{"formula": "Li4Ni(AsO4)2", "sg": "P21/c", "xc": "r2SCAN+U", "free path beyond which half of the heat is carried at 300 K by the Boltzmann equation in r2SCAN+U [nm]": 25.6, "share of the heat-carrying phonons' scattering that is by four-phonon collisions at 300 K by the Boltzmann equation in r2SCAN+U [%]": 7.0}
{"formula": "manganese metasilicate clinopyroxene", "xc": "r2SCAN+U", "free path beyond which half of the heat is carried at 300 K by the Boltzmann equation in r2SCAN+U [nm]": 17.5, "share of the heat-carrying phonons' scattering that is by four-phonon collisions at 300 K by the Boltzmann equation in r2SCAN+U [%]": 11.0}